Computed values

Formula	Symmetry	measured	Functional	Result
Ir2TeI4	P-1	-	HSE	calculated band gap 1.9 eV
monoclinic Ba2SrIrO6	C2/m	-	GGA-PBE	maximum on-site magnetic moment 1.10 μ_B; net magnetization 0.00 T; energy of the lowest non-ferromagnetic order relative to the ferromagnetic state -59 meV per magnetic atom
monoclinic Mn2Cl5	C2/c	-	r²SCAN	mass density 2.89 g/cm3; energy relative to competing phases 68 meV atom⁻¹; E_coh per atom 3.25 eV atom⁻¹
cubic Na3NbS4	P-43m	-	HSE	calculated band gap 3.9 eV
orthorhombic RbCuNpS3	Cmcm	-	r²SCAN	enthalpy of formation -1.6 eV atom⁻¹
β-Ni2P2O7	-	density 4.1698 g/cm³ (β, single crystal, 853 K, X-ray density, high-temperature Weissenberg X-ray)	r2SCAN+U	mass density 4.18 g/cm3; energy relative to competing phases 10 meV atom⁻¹
tetragonal LaSbSe	P4/nmm	-	r2SCAN+rVV10	magnetization M 0.0 μB/atom
orthorhombic TlYZrS6	Imm2	-	r2SCAN+rVV10	mass density 4.62 g/cm3; E_coh per atom 4.85 eV atom⁻¹
NaAlSi3O8	P1	NaAlSi3O8 (low albite, P-1): formation enthalpy -3.1373 eV/atom (298 K, from the elements, adjusted for consistency with phase equilibria)	r²SCAN	enthalpy of formation -3.0 eV atom⁻¹
tetragonal LiFeO2	I-42d	LiFeO2 (tetragonal, I41/amd): ordered moment 4.5 μB (for Fe, 77 K)	GGA-PBE	maximum on-site magnetic moment 3.22 μ_B; net magnetization 0.00 T; energy of the lowest non-ferromagnetic order relative to the ferromagnetic state -612 meV per magnetic atom
CsBrF6	R-3m	-	GGA-PBE	enthalpy of formation -1.5 eV atom⁻¹
hexagonal BOF	P63	B3O3F3 (phase not stated): formation enthalpy -2454 kJ/mol, or -2.826 eV/atom (298.15 K, solution calorimetry)	r2SCAN+rVV10	enthalpy of formation -2.7 eV atom⁻¹